Calculated properties

When the nearest metal to an H on metal at an O vacancy holding two H (charge 0) in low-density amorphous InGaZnO4 (5.53 g/cm³) is calculated with LAK on r2SCAN geometries (remark: such values missed their lab check; a learned potential made the glass; some sites include a lasting rearrangement of the glass), the maximum absolute ⁷¹Ga quadrupolar coupling constant C_Q among 6 sites where that atom is Ga is 24.7 MHz and the 1σ spread in the absolute ⁷¹Ga quadrupole coupling constant C_Q across 6 sites where the atom is Ga is 6.4 MHz.